Compound; Case; Method; Remark; Decadic logarithm of the uptake rate ratio r(Mo(110))/r(ZrO2) at 150 °C; Decadic logarithm of the uptake rate ratio r(Mo(110))/r(ZrO2) at 250 °C; Decadic logarithm of the uptake rate ratio r(Mo(110))/r(ZrO2) at 350 °C
bare Mo(110) against ZrO2(-111) (monoclinic, hydroxylated, 4.5 bridging OH per nm²); initial uptake of bis(acetylacetonato)dioxomolybdenum with no inhibitor, precursor at 10 Pa; transition-state theory on rev-vdW-DF2//r2SCAN+rVV10 (no better than guessing on published processes); "this method missed its lab check on sticking probabilities; first steps on ideal surfaces, not a film's selectivity; this approach missed its lab check on selectivity; uptake on Mo(110) may be too high"; 0.0; 0.1; 0.6